Simulation summary

We ran r2SCAN ΔSCF on the nearest metal to an H on metal at an O vacancy holding one H (charge -1; with two electrons trapped on metals) in amorphous In-Ga-Zn oxide (In:Ga:Zn = 2:3:1) (remark: not checked against measurements; a learned potential made the glass; without the cell's charged background, about 0.2 eV higher per unit of positive charge; most sites may ionize in a larger cell; some sites include a lasting rearrangement of the glass; most sites are probably less stable than at charge +1) and found that its core-level Ga 2p binding-energy shift (relative to its element's mean in the defect-free film, mean over 6 sites where that is Ga) is -0.08 eV, its core-level Ga 2p binding-energy shift (relative to its element's mean in the defect-free film, lowest of 6 sites where that is Ga) is -0.37 eV and its core-level Ga 2p binding-energy shift (relative to its element's mean in the defect-free film, highest of 6 sites where that is Ga) is 0.34 eV.
When polar orthorhombic HfO2 (space group 29) with cation-site Cd at 9.38% and compensating O vacancies on 4.69% of the O sublattice (fully relaxed, single Hf29Cd3O61 SQS) is calculated with r²SCAN (remark: not checked against measurements), the mean optical permittivity is 4.63.
When rutile TiO2 with 2 Ti replaced by Al and 1 oxygen vacancy in a supercell of 8 formula units (most stable configuration found, (001)-oriented film, -1% in-plane biaxial strain, Cm symmetry, axes of the ideal rutile cell, a ≤ b, monodomain, fixed strain, 0 K) is calculated with r2SCAN+rVV10 with PBEsol's Born charges and ε∞ (remark: this method missed its lab check; undoped rutile TiO2 comes out much too soft), the lowest principal static permittivity is 27.3, the middle principal static permittivity is 33.9 and the highest principal static permittivity is 65.2.
We ran PBE0-D3(BJ)/SMD//B3LYP-D4 on the Si–O bond-breaking reaction of the HF2⁻ anion with the aluminum silicate cluster Si(OH)3-OAl(OH)2(H2O) in water (associative pathway, 3 additional explicit waters, etchant concentration 1 mol/L) (remark: this method missed its lab check; the metal has fewer neighbors than in many solids, so may react far more easily than its film; the metal may hold too few waters; forms with a further bridge, which can be much lower, were left out) and found that its Gibbs energy barrier at 25 °C (largest rise from the reactants or any minimum reached first) is 57.2 kJ/mol and its log10 of the Eyring rate per bond in s⁻¹ (25 °C, 1 mol/L of etchant) is 2.8.